GeSi4 (C2/m), (100) surface, 16.9 Å film, hydrogen-capped; LDA; ionisation energy: 4.67 eV
gallium(III) arsenide, (110) film, ≈8 Å thick, As → Sb substitution at the outermost As sites; revPBE; ionisation energy: 3.97 eV
TiMoC (I-4m2), (100) surface, 8.5 Å film; LDA; workfunction: 4.31 eV
trigonal vanadium(IV) sulfide (P3̄m1), sheet, layer count 3; LDA; average DOS within approximately ±0.2 eV of the Fermi level: 0.632 states/eV per atom
orthorhombic ordered TiSi₀.₅Ge₀.₅ (Pmmm); PBEsol; formation energy from the elements: -0.57 eV per atom
cubic silicon dioxide (P2₁3), neutral Va(Si) (site 1 of 2), Si-rich case, periodic cell with 24 atoms; PBE; E_form: 16.02 eV
Fe4Co6MnPdNi4 (Fmmm); MACE-MPA-0 (machine-learned potential); average volume per atom: 11.7 Å^3/atom
PbSe, (110) film, about 13 Å thick, with Ge for the outermost Pb; LDA; calculated E_g^dir: 0.474 eV
Si5C2Ge3 (I-4m2), (100) surface, 3.6 Å film; PBEsol; average DOS within approximately ±0.2 eV of the Fermi level: 0.193 states/eV per atom
orthorhombic Ag2SO4 (Fddd), (001) surface, 9.2 Å film; LDA; EA: 5.23 eV
TiW2 (Cmmm), (010) surface, 6.7 Å film; r²SCAN; average DOS within approximately ±0.2 eV of the Fermi level: 1.093 states/eV per atom
trigonal MoWS₃Te (P3m1), N(S) (site 3 of 3), 1 of 12 replaced; r²SCAN (remark: doubtful: it includes the strain energy of another functional's geometry); ΔE_sub: 1.59 eV